Simulation summary

r2SCAN molecular dynamics gives the recoil ejection of SiH from the surface of Si0.5Ge0.5(100)-(2×1), with one H on each dimer atom, then modified (added O: 1.6 per nm²) (kick along the outward normal to the group SiH as a whole, which has 2 Si-Ge and 1 Si-O bonds to the surface and whose Si lies 1.36 Å below the highest atom, 1.22 nm² cell at 0 K) (remark: not checked against measurements) an outward kinetic energy left to the SiH once it has escaped (estimated after a recoil of 11.69 eV) of 0.67 eV.